(2×1)-reconstructed Si0.5Ge0.5(100) with each dimer atom capped by a single H, surface Ge atom (bonded to 2 Ge; 0.4 Å above the adsorbate-free surface's top heavy atom) beside intact adsorbed CH2, coverage 0.82 per nm² by r2SCAN on r2SCAN+rVV10 geometries (remark: one random arrangement of the alloy; partly dissociated, with a bond stretched by over 18%; at best metastable, as a reacted form is lower; a bond of the surface opens) -> ground-state partial charge on Ge from Bader analysis 0.26 e, Ge Bader charge (core-hole state, incl. hole charge) 0.09 e
amorphous In-Zn mixed oxide with a molar In-to-Zn ratio of 1:1, O atom (bonded to 1 In and 3 Zn; 3.74 Å from the defect) at an O vacancy (charge +2; the missing O was bonded to 4 In; nearest metals In at 2.2 Å, In at 2.3 Å, In at 2.4 Å, In at 2.8 Å and Zn at 3.2 Å) by HSE06 on r2SCAN geometries (remark: such values missed their lab check; a learned potential made the glass; the sign means little, as η is near 1) -> ¹⁷O quadrupolar coupling constant C_Q 3.20 MHz
uncovered (110) face of molybdenum, band of the skeletal bend at CH bonded to two C and two Mo (one mode per cell) at the reacting site after the step Pt(MeCp)Me3 → Pt(MeCp)Me2* + Me*, 1.1 nm² cell by rev-vdW-DF2 (remark: not checked against measurements; other bonds also changed, which the equation doesn't show; the product may have lower forms) -> I_IR per cell (E ⊥ surface) 0.0 km/mol
elementary step AlI2* → AlI* + I* on the Al/Cu-terminated η2-CuAl(001) surface, with cell axes ordered b < c < a by r2SCAN+rVV10//rev-vdW-DF2 (remark: the same calculation in rev-vdW-DF2 missed its lab check) -> reaction barrier measured from the adsorbed reactant 0.36 eV